Formula  Case  Theory  Remark  C 1s core ionization energy (relative to the vacuum level of the surface with no adsorbate, calibrated using one experimental peak) [eV]
SiO$_{2}$ (amorphous, dried, strained and exposed Si, free OH: 1.4/nm²)  C atom (in C7H5CoO2; bonded to O and Co) of reacted CoCp(CO)2 (inserted into a surface Si-O bond), surface concentration Γ = 0.69 nm⁻²  PBEsol ΔSCF on r2SCAN+rVV10 geometries  its lab check passed, but had no case like this; one small patch, and a learned potential made the glass; the surface is metastable, as it has a lower form; other products may be lower; less sure, as electrons probably drifted into a level that the hole pulls down  293.26